Simulation summary

compound & space group & case & functional & avg. Fermi velocity v_F [10⁵ m/s] & energy difference ΔE with respect to the unstrained lattice [meV/atom] & ⟨σ_∥⟩ (tension positive) [GPa] \\
\hline
CV2 & P-3m1 & -2% biaxial strain in the (11-20) plane & HSE & 3.004 & 13.44 & -11.14 \\